First-principles data

wurtzite AlN [P63mc], Li on Al's site next to Si on Al's site, charge 0, C1 symmetry / r2SCAN / shortest Si–N bond length at the defect 1.713 Å / average distance between the defect Li atom and 3 neighboring N atoms 1.978 Å / net integrated spin magnetization 1 μ_B